{"formula": "Cs3BrCl2", "sg": "#164", "xc": "DFT (r2SCAN)", "remark": "doubtful: it includes the strain energy of another functional's geometry", "mixing enthalpy with respect to Pm-3m CsCl and Pm-3m CsBr [meV/atom]": 6.545}